Calculations on TaSbO5 [I4mm, #107] with SevenNet-0 (machine-learned potential) yield a mean atomic volume of 18.9 Å³ per atom.
With CHGNet 0.3.0 (machine-learned potential), we obtain for YNbPtZn [Pm, #6] (-1% (001) biaxial strain) (remark: doubtful: it relaxed to a cell whose proportions differ from the given one's by over 8%) a mean atomic volume of 19.6 Å³ per atom.